Computed values

Compound & Symmetry & Theory & Plasma frequency [eV] & RMS Fermi velocity [×10⁵ m/s] & Electrical resistivity times electron MFP [×10⁻¹⁶ Ω m²] & Minimum plasma frequency [eV] & Highest plasma frequency ωp in any direction [eV] & Resistivity scaling figure of merit ρλ for the best axis [×10⁻¹⁶ Ω m²] \\
\hline
Mn2Pt3Zn & P4/mmm & DFT (r2SCAN) & 2.98 & 4.90 & 30.4 & 2.72 & 3.44 & 22.6 \\
CaCo2Si3 & Cmcm & DFT (r2SCAN) & 3.26 & 4.34 & 20.6 & 3.10 & 3.47 & 18.1 \\
LaFeNi2 & R-3m & DFT (r2SCAN) & 2.31 & 2.24 & 22.7 & 1.35 & 2.66 & 17.4 \\
Ba2V5O9 & P4/mmm & r²SCAN+U & 1.13 & 2.49 & 101 & 0.01 & 1.39 & 67.1 \\
Y5ZnSe4 & I4/m & DFT (r2SCAN) & 2.52 & 4.38 & 36.7 & 2.44 & 2.68 & 31.2 \\
Ba2Ag5Ga4 & Fmmm & DFT (r2SCAN) & 3.43 & 4.41 & 20.6 & 3.32 & 3.49 & 19.5 \\
NiPt2F11 & Ibam & r²SCAN+U+rVV10 & 0.68 & 0.56 & 66.5 & 0.53 & 0.77 & 54.1 \\
MgPt & P4/mmm & DFT (r2SCAN) & 7.49 & 10.9 & 9.96 & 6.33 & 8.01 & 8.33 \\